formula & case & functional & remark & mean initial-state chemical shift in O 1s binding energy with respect to the same sites in the defect-free host [eV] \\
\hline
reduced-density amorphous InGaZnO$_{4}$ (ρ = 5.24 g cm⁻³) & 12 O atoms (those within 4 Å of the defect) at an O vacancy holding one H (charge -1; as H on metal; the missing O was bonded to 1 In and 2 Zn; nearest metals Zn at 1.9 Å, In at 2.4 Å, Zn at 2.8 Å, Ga at 3.2 Å and Ga at 3.4 Å) & r2SCAN & not checked against measurements; a learned potential made the glass; metals trap two of the electrons, and in HSE06 such forms are almost never as stable as charge +1; without the cell's charged background, about 0.2 eV higher per unit of positive charge & 0.10 \\